Calculated properties

1. a-Si₂N₂O, reaction Si-O + CH3OH → Si-OCH3 + H-O of one molecule with one Si-O bond, representative scissile bond of 1.61 Å, attacked Si center bearing 3 O and 1 N, departing O 2-fold coordinated by Si with a bond angle of 114°: transition-state theory on r2SCAN+rVV10 (remark: not checked against measurements; a learned potential made the glass; the attacked bond doesn't fully break; no tunnelling or back reaction) log10 of the pre-exponential factor in s⁻¹ at 25 °C, including the zero-point contribution 14.3, log10 rate coefficient (s⁻¹, molecule already at the bond, 400 °C) -2.0, base-10 logarithm of the per-bond reaction rate in s⁻¹ under equilibrium with the gas phase (p = 1 bar, T = 400 °C) -24.6, log10 of the pre-exponential factor in s⁻¹ at 400 °C, including the zero-point contribution 13.6, log10 rate coefficient (s⁻¹, molecule already at the bond, 900 °C) 4.5, base-10 logarithm of the per-bond reaction rate in s⁻¹ under equilibrium with the gas phase (p = 1 bar, T = 900 °C) -12.8
2. amorphous Si₄₀O₄₀N₁₈C₁₀H₁₄ cell representing SiOCN with 11 at.% H, reaction Si-C + CH3OH → Si-OCH3 + H-C of one molecule with one Si-C bond, for cleavage of one typical 1.88 Å bond between the Si under attack (bound to 2 O, 1 N, 1 C) and the departing C (bound to 2 H, 2 Si, at 106°, 106° and 129° to that bond): transition-state theory on r2SCAN+rVV10 (remark: not checked against measurements; the glass is a bond-switching model; no tunnelling or back reaction) log10 of the pre-exponential factor in s⁻¹ at 900 °C, including the zero-point contribution 13.4
3. glassy SiO_x at x = 1.5 (Si₄₄O₆₆ structural model), reaction Si-O + NH3 → Si-NH2 + H-O of one molecule with one Si-O bond, at a typical Si–O–Si linkage of 156°, breaking bond 1.63 Å, target Si bonded to 4 O, leaving O to 2 Si: transition-state theory on r2SCAN+rVV10 (remark: not checked against measurements; the glass is a bond-switching model; no tunnelling or back reaction) log10 of the pre-exponential factor in s⁻¹ at 900 °C, including the zero-point contribution 11.5